DFT-r2SCAN gives a (110)-oriented Ag$_3$Cu$_2$ surface (P4/mmm, No. 123) (film 8.0 angstroms in thickness) a work function of 4.31 eV.
DFT-PBEsol predicts that a (101)-oriented TaAl surface (I4$_1$/amd, No. 141) (film 10.7 angstroms in thickness) has a work function of 4.36 eV.
r2SCAN+D3(BJ)-ATM gives a (100)-oriented ScPdCu surface (Cmcm, No. 63) (film 4.2 angstroms in thickness) a work function of 4.10 eV.
DFT-HSE06 gives the (001) surface of Sr2Rh3Sb4 (Fmmm) (13.3 Å film) a work function of 3.61 eV.